The reaction Hf(MeCp)2Me(OMe) → C14H19HfO* + H* (by C-H scission; Hf(MeCp)2Me(OMe) = methoxo(methyl)bis(methylcyclopentadienyl)hafnium) at a full inhibitor layer of butylphosphonic acid (bound by BuPO3H2 → PC4H10O3* + ½ H2; 5.7 per nm²), less one molecule per cell, on clean ruthenium (0001) surface (lateral cell area: 1.57 nm²) was studied in rev-vdW-DF2//r2SCAN+rVV10 (remark: not checked against measurements; a product has no bond to the surface, and might desorb; the reference layer relaxed to a lower form), where its adsorbed-product state energy with respect to the isolated reactants equals 0.64 eV.

Within rev-vdW-DF2//r2SCAN+rVV10, the reaction TaCl5 → TaCl4* + Cl* at a full inhibitor layer of butanethiol (bound by BuSH → C4H9S* + ½ H2; 5.9 per nm²), less one molecule per cell, on clean molybdenum (110) surface (lateral cell area: 1.54 nm²) (remark: not checked against measurements) is found to have an adsorbed-product state energy with respect to the isolated reactants of -0.25 eV.